Simulation summary

Task: estimate the r2SCAN+rVV10 result for fluorinated α-Al2O3(0001) with a bridging F coverage of 15.3 per nm², in which 2.2 O per nm² have been replaced by 2 F each (simulation cell with a 1.37 nm² cross-section parallel to the surface) (remark: a rebuilt layer, which a real surface needn't reach).
Answer: number of cleaved back bonds in the supercell 2

Q: What does r2SCAN+rVV10 give for a rearranged form of amorphous Si3N4 with F and NH, after replacing 1.7 N per nm² by 3 F each (simulation cell with a 1.16 nm² cross-section parallel to the surface) (remark: a rebuilt layer, which a real surface needn't reach; one patch of a glass that a learned potential made)?
A: The number of cleaved back bonds in the supercell is 2.

Task: estimate the r2SCAN+rVV10 result for fluorinated m-HfO2 (001) surface, bridging F density 7.6 nm⁻², following replacement of 0.9 O nm⁻² at 2 F per O (simulation cell with a 1.05 nm² cross-section parallel to the surface) (remark: a rebuilt layer, which a real surface needn't reach; the starting surface has a lower form).
Answer: number of cleaved back bonds in the supercell 2

Q: What does r2SCAN+rVV10 give for initially clean wurtzite-structure ZnO(10-10) after S-for-O substitution at 4.5 nm⁻² (simulation cell with a 1.34 nm² cross-section parallel to the surface)?
A: The number of cleaved back bonds in the supercell is 0.0.

Q: What does r2SCAN+rVV10 give for H adsorbed on clean Cu(100), coverage 11.8 nm⁻² (simulation cell with a 1.01 nm² cross-section parallel to the surface)?
A: The number of cleaved back bonds in the supercell is 0.0.

Q: What does r2SCAN+rVV10 give for hydroxylated MgO(111), with 13.1 bridging OH per nm², after adsorbing 8.7 HF per nm² (0.92 nm² cell) (remark: a rebuilt layer, which a real surface needn't reach)?
A: The number of cleaved back bonds in the supercell is 24.

Q: What does r2SCAN+rVV10 give for a rearranged form of fluorinated β-Ga2O3(010), with terminal F and bridging F, after replacing 4.4 O per nm² by 2 F each (1.37 nm² cell) (remark: a rebuilt layer, which a real surface needn't reach)?
A: The number of cleaved back bonds in the supercell is 5.

Task: estimate the r2SCAN+rVV10 result for initially unpassivated, dimerized silicon (100) in the buckled p(2×2) structure, after adsorbing 3.4 hydrogen atoms per nm² (simulation cell with a 1.18 nm² cross-section parallel to the surface).
Answer: number of cleaved back bonds in the supercell 0.0

Task: estimate the r2SCAN+rVV10 result for Br adsorbed on clean Mo(110), coverage 10.7 nm⁻² (simulation cell with a 0.84 nm² cross-section parallel to the surface).
Answer: number of cleaved back bonds in the supercell 0.0

Q: What does r2SCAN+rVV10 give for initially bare bixbyite In2O3(111), after replacing 0.6 O per nm² by S (1.78 nm² cell)?
A: The number of cleaved back bonds in the supercell is 0.0.

Q: What does r2SCAN+rVV10 give for Cl adsorbed on clean Al(110), coverage 4.4 nm⁻² (simulation cell with a 0.90 nm² cross-section parallel to the surface)?
A: The number of cleaved back bonds in the supercell is 0.0.

Task: estimate the r2SCAN+rVV10 result for (100)-(2×1) Si0.5Ge0.5 with a single H on each dimer atom, after trading 6.5 H per nm² for F (simulation cell with a 1.23 nm² cross-section parallel to the surface) (remark: a rebuilt layer, which a real surface needn't reach; one random arrangement of the alloy).
Answer: number of cleaved back bonds in the supercell 6